Calculated properties

Hf$_{2}$SbTe$_{2}$ [#11] / r2SCAN+rVV10 / bare Drude plasma energy: 2.80 eV / lowest of the three principal unscreened plasma energies: 1.73 eV / energy of the lowest plasmon mode: 17.35 eV / absorptance averaged over the solar spectrum in the opaque limit: 58 % / daylight transmission at 10 nm thickness: 36 % / hyperbolic window width: 0.00 eV
Y$_{3}$Bi$_{2}$S [#164] / r2SCAN+rVV10 / bare Drude plasma energy: 3.12 eV / lowest of the three principal unscreened plasma energies: 2.24 eV / energy of the lowest plasmon mode: 15.46 eV / interband absorption edge: 0.37 eV / absorptance averaged over the solar spectrum in the opaque limit: 59 % / daylight transmission at 10 nm thickness: 36 %